First-principles data

HSE06+D3(BJ) predicts that C$_6$H$_3$F$_3$ (space group C2/c) has a lowest zone-center optical phonon frequency (negative if imaginary) of 22.98 cm-1.

SevenNet-l3i5 (machine-learned potential) predicts that Ca$_4$SiGe$_3$ (space group Cm) has a lowest zone-center optical phonon frequency (negative if imaginary) of 77.50 cm-1.

PET-MAD-S 1.6 (machine-learned potential) predicts that CuRhTi$_6$ (space group I4/mmm) has a lowest zone-center optical phonon frequency (negative if imaginary) of 90.34 cm-1.

PBEsol predicts that Cs2YBiS4 (space group P2/m) has a lowest zone-center optical phonon frequency (negative if imaginary) of 44.53 cm-1, an average ε$_∞$ of 6.344 and a long-wavelength refractive index n$_∞$ averaged over polarisation directions of 2.519.